ZrCoAs [Pnma] by r2SCAN + spin-orbit coupling => m_orb(Co) for M ∥ b 0.025 Bohr magnetons, orbital moment of Co for c-axis magnetisation 0.032 Bohr magnetons
Ba2 Ge1 Ir3 O12 [R-3m] by r2SCAN meta-GGA => electric field gradient (EFG) Vzz at germanium nuclei 0.13 ×10²¹ V/m², EFG asymmetry parameter η at the Ge site 0.00